First-principles data

1. monoclinic ordered Mo₀.₅W₀.₅TiSiGe₃ (No. 5): GAM (remark: doubtful: it relaxed to a cell whose proportions differ from the given one's by over 8%) calculated band gap 0.00 eV
2. cubic TiIr₇ (No. 225), (001) biaxial strain, ε = +1%: HSE06 (remark: without LO-TO splitting) highest zone-center phonon frequency 212 cm⁻¹
3. CsRbGa2O4 (I-4): MGGAC hole mass (harmonic mean over directions) 2.522 m_e
4. Cs2Ag2HfSeS3 (P1): MACE-MPA-0 (machine-learned potential) shear modulus (Hill average) 12.95 GPa, Young's modulus (Hill average) 32.73 GPa, highest zone-centre vibration of the computed cell 348.1 cm⁻¹, energy of mixing from Cs2Ag2HfSe4 and Cs2Ag2HfS4 in the C222 structure 0.213 meV/atom, Poisson's ratio (Hill average) 0.264, longitudinal speed of sound in a polycrystal 2.863 km/s
5. half-Heusler TiPtSn (F-43m): LDA calculated smallest direct gap 1.561 eV
6. MoP2 (Cmc21), +2% biaxial strain in the (100) plane: r2SCAN+rVV10 volume 15.1 Å³ per atom
7. Rb4RuO4 (C2/m): r2SCAN+rVV10 net magnetic moment 0.22 μB per atom
8. cubic LiScAuTl (No. 216): PET-MAD-S 1.6 (machine-learned potential) volume 18.7 Å³ per atom
9. orthorhombic V₆Mo₃MnCr₂ (No. 65), -1.2% [010] uniaxial strain: r2SCAN volume 13.1 Å³ per atom
10. tetragonal NaBHfO₄ (No. 82), at the lattice parameters of NaBTiO₄: HISS calculated band gap 7.10 eV
11. tetragonal AuSbO₄ (No. 82): optB88-vdW calculated band gap 1.79 eV
12. monoclinic Zn₆Te₅Se (No. 8): PBEsol volume 26.9 Å³ per atom
13. cubic Nb₆InBi (No. 200): PBEsol density of states within about 0.4 eV of the Fermi level 1.132 states/eV per atom, highest zone-centre vibration of the computed cell 200.1 cm⁻¹, energy of mixing from Nb3In and Nb3Bi in the Pm-3n structure 8.165 meV/atom
14. LiZnSO4F (C2/c): HSE06 formation energy -1.89 eV per atom
15. hexagonal Ta₃AlB₈ (No. 191): LDA formation energy -0.55 eV per atom
16. monoclinic CaMg₃H₄P₄ (No. 3): PBEsol hole mass (harmonic mean over directions) 0.430 m_e, shear modulus (Hill average) 13.88 GPa, Young's modulus (Hill average) 35.08 GPa, Poisson's ratio (Hill average) 0.263, longitudinal speed of sound in a polycrystal 4.712 km/s
17. tetragonal Rb₂CdF₄ (No. 139): PBEsol static dielectric constant 16.5
18. hexagonal ordered W₀.₈Mo₀.₂C (No. 187): PBEsol+DMFT largest lasting moment of a d shell in the paramagnet 0.051 μB, largest instantaneous moment of a d shell 1.703 μB, mass enhancement of the quasiparticles 1.014
19. rhombohedral ordered In₀.₇₅Ga₀.₂₅As (No. 160): r2SCAN (remark: without LO-TO splitting) highest zone-center phonon frequency 253 cm⁻¹
20. cubic Zr₃Ga (No. 223): r2SCAN electron-phonon coupling constant λ 0.667, electrons' mean free path at 300 K 2.776 nm
21. orthorhombic Ca₂PdPtN₂ (No. 47): r2SCAN (remark: doubtful) resistivity at 300 K 5.5 μΩ cm
22. trigonal CrGa₂Se₄ (No. 164): r2SCAN (remark: doubtful: it includes the strain energy of another functional's geometry) formation energy -0.70 eV per atom
23. Mn2C (I4/mcm): PBEsol+SOC net magnetic moment 0.35 μB per atom
24. tetragonal NbRh (No. 123): BEEF-vdW lowest optical phonon at the zone centre (negative if imaginary) 150.4 cm⁻¹